Simulation summary

crystal  method  nearest Ru neighbor distance at the minimum-energy binding site [Å]  height above the topmost atom of the clean surface at the most stable adsorption site [Å]  Bader charge at the preferred adsorption site [e]  unsigned Hirshfeld spin moment of the adatom in its ground-state adsorption site [Bohr magnetons]  ΔE_hcp-fcc [eV]
single Mo atom adsorbed on Ru(0001) at a biaxial strain of −3%  r2SCAN+rVV10  2.33  1.80  0.53  0.00  -0.456